Calculated properties

Q: What does DFT (r2SCAN) give for cubic tantalum vanadium carbide (Ta3V3C) (space group Fd-3m)?
A: The magnetic moment is 0.00 μB per atom.

Task: estimate the r2SCAN+U+rVV10 result for MgMo3F20 (space group P21/c).
Answer: magnetic moment 0.00 μB per atom

Q: What does r2SCAN+rVV10 give for NiIrGe2 (space group P21)?
A: The magnetic moment is 0.00 μB per atom.

Q: What does r2SCAN+rVV10 give for Au2SiS3 (space group P21/c)?
A: The magnetic moment is 0.00 μB per atom.

Task: estimate the DFT (r2SCAN) result for tetragonal NaLi2Sc4W3Mo2Co2 (space group P4/mmm) (remark: the magnetic order is undecided).
Answer: magnetic moment 0.04 μB per atom

Q: What does DFT (r2SCAN) give for Li2Zn5TiS8 (space group P-4)?
A: The magnetic moment is 0.00 μB per atom.

Task: estimate the DFT (r2SCAN) result for tetragonal AgCu2SbSe4 (space group I-42m).
Answer: magnetic moment 0.00 μB per atom

Task: estimate the DFT (r2SCAN) result for Mg3Ga2P4 (space group P-42m).
Answer: magnetic moment 0.00 μB per atom

Q: What does DFT (r2SCAN) give for trigonal Sr3La3Sc3Ge2SiO18 (space group P3)?
A: The magnetic moment is 0.00 μB per atom.

Task: estimate the r2SCAN+rVV10 result for cubic Ga4Sb3As (space group P-43m).
Answer: magnetic moment 0.00 μB per atom

Task: estimate the DFT (r2SCAN) result for Ga14O20S (space group P-1).
Answer: magnetic moment 0.00 μB per atom

Task: estimate the DFT (r2SCAN) result for monoclinic lanthanum nickel oxide (LaNiO3) (space group P21/c) (remark: the magnetic order is undecided).
Answer: magnetic moment 0.00 μB per atom